Calculations on a (101)-cut slab of CaGe₃ (thickness t ≈ 13 Å) with HSE12s (remark: doubtful: this k-mesh is coarse for a metal) yield an electron work function of 4.13 eV.
With DFT (r2SCAN), we obtain for a (111)-oriented surface of delta-titanium dihydride in Fm3̄m (film thickness 10.1 Å) an electron work function of 4.09 eV.
With DFT-PBEsol, we obtain for a (100)-oriented surface of NbCuK₂Se₄ in Fddd (film thickness 4.3 Å) (remark: doubtful: a missing or small moment may come from starting with too little spin, or none) an electron work function of 3.71 eV.
Calculations on a (110)-oriented surface of CoRu₄Hf₅ in P4/mmm (film thickness 9.1 Å) with hybrid DFT (HSE06) yield an electron work function of 4.40 eV.
With hybrid DFT (HSE06), we obtain for the (010) surface of Ca3Cu4Si2 in C2/m (6.0 Å film) an electron work function of 3.58 eV.
Calculations on a freestanding sheet of Sn₂VS₆ in R3̄ (1-layer) with r2SCAN+D3(BJ) (remark: doubtful) yield an electron work function of 6.29 eV.
Calculations on the (001) surface of LaZr2Sn in Cmcm (8.8 Å film) with hybrid DFT (HSE06) yield an electron work function of 3.29 eV.
Calculations on a (100)-oriented surface of AlCuPd₂ in I4/mmm (film thickness 8.0 Å) with hybrid DFT (HSE06) yield an electron work function of 4.54 eV.